First-principles data

ZrLaNO2 [Imma] by r²SCAN (remark: doubtful) => mean electron effective mass 0.78 m_e